DFT results

| Compound | Space group | System | Theory | Result |
|---|---|---|---|---|
| tetragonal MnFePt$_{3}$Ni$_{3}$ | P$\bar{4}$m2 | -1.5% biaxial strain in the (001) plane | PBE | lattice parameter along the a axis 3.692 Å; unit-cell edge length c 7.680 Å; crystallographic density D$_{x}$ 13.83 g/cc; mean nearest-neighbour distance 2.594 Å; shortest Mn nearest-neighbour distance 2.611 Å; maximum first-shell Mn–neighbour separation r$_{max}$ 2.744 Å |
| monoclinic HfTiV$_{2}$O$_{8}$ | Pm | -2% biaxial strain in the (001) plane | PET-OMat-S (machine-learned potential) | volume 17.4 A^3/atom |